We ran r2SCAN on HSE06 geometries on a defect pair of a Cr interstitial and a substitutional Ge atom in diamond cubic elemental silicon in Fd3̄m (charge +1, spin 5/2, about C2v symmetry, nucleus: Si with 4 Si at 2.35 to 2.42 Å and 1 Cr at 2.74 Å, 2.74 Å from the atom with the most spin) (remark: the isotropic part lacks core polarization) and found that its Si-29 contact hyperfine constant is 2.14 MHz and its axial component b of the ²⁹Si hyperfine tensor (A∥ = a + 2b) is -1.67 MHz.